Calculated properties

| compound | system | method | remark | result |
|---|---|---|---|---|
| α-AlF3(01-12) at its sixfold-coordinated site | ligand transfer F* + Sn(acac)2 → acac* + SnF(acac), which hands acac to a top Al atom (originally bonded to 6 F), 1.92 nm² surface cell | ωB97M-V//r2SCAN+rVV10 | r2SCAN+rVV10 missed its lab check on barriers; a lower path may exist; the product has a lower form; the saddle may be that of another motion | effective activation energy Ea,eff (largest uphill climb from any state to a later one, desorption included) 2.77 eV |
| O diffusion into the stepped Ir(211) surface | 5.5 at./nm² of adsorbed O (4 per simulation cell), surface-to-subsurface migration of the weakest-bound atom between its most stable sites, final depth up to 2.15 Å, others as surface spectators | RPBE on rescaled rev-vdW-DF2 geometries | not checked against measurements; the highest saddle may be that of a move along the surface; the saddle leads to a state with a displaced host atom | overall activation energy (no ZPE) 2.25 eV |
| SiO2(101) surface in the α-cristobalite phase with a silanol number of 4.9 OH/nm² (single silanols) | etch step (*O)3SiF + HCl(g) + NH3(g) → (*O)2SiClF + *OH + NH3(g) (HCl breaking the Si-O back bond, with NH3 as the proton's relay), 1.63 nm² surface cell | rev-vdW-DF2//r2SCAN+rVV10 | r2SCAN+rVV10 missed its lab check on barriers; a better way to the gas may need less; a higher saddle may lie on the way; a proton is already shared or passed in the adsorbed state; the saddle covers only a later part of the step | largest forward energy span between any two states of the reaction profile, including desorption 2.59 eV |
| CaF2(111) | ligand transfer F* + BCl3 → Cl* + BFCl2, which hands Cl to a top Ca atom (originally bonded to 7 F), 1.52 nm² surface cell | RPBE//r2SCAN+rVV10 | r2SCAN+rVV10 missed its lab check on barriers; a lower path may exist; a more strongly bound state lies off this path; the saddle may be that of another motion | effective activation energy Ea,eff (largest uphill climb from any state to a later one, desorption included) 0.18 eV |
| fluorinated β-phase Ga2O3(010) with 11.6 F per square nanometre | ligand transfer F* + BCl3 → Cl* + BFCl2, which hands Cl to a top Ga atom (originally bonded to 3 F and 2 O), 1.37 nm² surface cell | r2SCAN+rVV10 | this method missed its lab check on barriers; a higher saddle may lie on the way; a more strongly bound state lies off this path; no saddle was found; the ligand ends on another atom; the surface is metastable, as it has a lower form | effective activation energy Ea,eff (largest uphill climb from any state to a later one, desorption included) 0.63 eV |
| outward F diffusion at TiSi(210) (Si/Ti termination) | axes b < c < a, the most weakly bound atom of an adsorbed layer of 5.1 F atoms/nm² (5 per cell), with the others left on the surface, from its most stable site 2.15 to 4.3 Å deep to that up to 2.15 Å deep | rev-vdW-DF2 | not checked against measurements | overall activation energy (no ZPE) 0.88 eV; barrier zero-point correction ΔZPE -0.02 eV; pre-exponential factor at 300 °C 7e+12 s⁻¹ |
| 4H-SiC(0001) terminated by OH at full coverage, one per top Si atom | reaction O-H* + SiH3(NiPr2) → O-SiH3* + HNiPr2 (first ligand exchange), 0.98 nm² surface cell | ωB97M-V//r2SCAN+rVV10 with a CCSD(T) cluster correction | r2SCAN+rVV10 missed its lab check on barriers; a higher saddle may lie on the way; a lower path may exist; includes a rearrangement after desorption; on the hexagonally stacked one of this polytype's two terraces | maximum uphill energy along the full pathway through desorption, from any state to any later one 0.68 eV |
| am-Al2O3 with 7.2 F per nm² of surface | ligand transfer F* + B(CH3)3 → CH3* + BF(CH3)2, which hands CH3 to a top Al atom (originally bonded to 2 O and 2 F), 1.11 nm² surface cell | RPBE//r2SCAN+rVV10 | r2SCAN+rVV10 missed its lab check on barriers; a more strongly bound state lies off this path; one patch of a glass that a learned potential made; the surface is metastable, as it has a lower form | effective activation energy Ea,eff (largest uphill climb from any state to a later one, desorption included) 0.92 eV |
| outward diffusion of O at the Sc-terminated ScSi(010) surface | axes c < a < b, the most weakly bound atom of an adsorbed layer of 10.3 O atoms/nm² (6 per cell), with the others left on the surface, from its most stable site 2.15 to 4.3 Å deep to that up to 2.15 Å deep | BEEF-vdW on rescaled rev-vdW-DF2 geometries | not checked against measurements; a whole plane shifted sideways, so it may depend on the slab's size; the saddle leads to a state with a displaced host atom | overall activation energy (no ZPE) 0.69 eV |
| hydroxylated hexagonal La2O3(0001), with 10.0 OH per nm² | reaction O-H* + O-Ta(NtBu)(NEt2)2* → (O)2Ta(NtBu)(NEt2)* + HNEt2 (later ligand exchange; following O-H* + Ta(NtBu)(NEt2)3 → O-Ta(NtBu)(NEt2)2* + HNEt2; the grafted Ta is bonded to one O and one OH of the surface), 1.20 nm² cell | ωB97M-V//r2SCAN+rVV10 | r2SCAN+rVV10 missed its lab check on barriers; may be largely strain; other bonds change too; the path ends above the lowest product, and the step's own rise may be far lower | maximum uphill energy along the full pathway through desorption, from any state to any later one 1.38 eV |
| N diffusion into the stepped Ru(10-15) surface | 1.0 nitrogen atoms nm⁻², surface to subsurface (depth ≤ 2.15 Å), most stable site in each region | RPBE on rescaled rev-vdW-DF2 geometries | the same calculation in rev-vdW-DF2 missed its lab check | overall activation energy (no ZPE) 1.70 eV |
| hydroxylated monoclinic HfO2(-111), with 2.3 terminal OH and 2.3 bridging OH per nm² | reaction O-H* + O-Sn(NMe2)3* → (O)2Sn(NMe2)2* + HNMe2 (later ligand exchange; following O-H* + Sn(NMe2)4 → O-Sn(NMe2)3* + HNMe2; the grafted Sn is bonded to two O of the surface), 1.31 nm² cell | HSE06-D3(BJ)//r2SCAN+rVV10 | r2SCAN+rVV10 missed its lab check on barriers; other bonds change too | maximum uphill energy along the full pathway through desorption, from any state to any later one 1.89 eV |
| LiF(100) | ligand transfer F* + SiCl(CH3)3 → Cl* + SiF(CH3)3, which hands Cl to a top Li atom (originally bonded to 5 F), 1.18 nm² surface cell | RPBE//r2SCAN+rVV10 | r2SCAN+rVV10 missed its lab check on barriers; the product has a lower form | effective activation energy Ea,eff (largest uphill climb from any state to a later one, desorption included) 1.85 eV |
| H:Si(100)-2×1 with both atoms of every dimer singly terminated | reaction Si-H* + AlH3(NMe3) → Si-AlH2(NMe3)* + H2 (ligand exchange on a hydrogen-ended surface), 1.18 nm² supercell | RPBE//r2SCAN+rVV10 | not checked against measurements; includes a rearrangement after desorption | maximum rise in energy from any state to a later one on the full reaction and desorption profile 1.37 eV |
| near-surface P out-diffusion in Nb(110) | P at 1.6 atoms/nm², initial state the most stable site 2.15–4.3 Å beneath the surface, final state the most stable surface site | BEEF-vdW on rescaled rev-vdW-DF2 geometries | not checked against measurements | overall activation energy (no ZPE) 1.43 eV |
| O penetration into RhAl(110) (Al/Rh termination) | 1.3 oxygen atoms nm⁻², surface to subsurface (depth ≤ 2.15 Å), most stable site in each region | rev-vdW-DF2 | not checked against measurements | overall activation energy (no ZPE) 3.32 eV; barrier zero-point correction ΔZPE -0.01 eV; pre-exponential factor at 300 °C 3.8e+12 s⁻¹ |